reaction Ir(EtCp)(CO)2* → Ir(cyclo[C(CHCH3)CHCHCHCH])(CO)2* + H* on Ir(111); r2SCAN+rVV10//rev-vdW-DF2 (remark: the same calculation in rev-vdW-DF2 missed its lab check; an adsorbate's ring lies on the surface, and has nearly left its metal); activation energy from the adsorbed reactant: 0.61 eV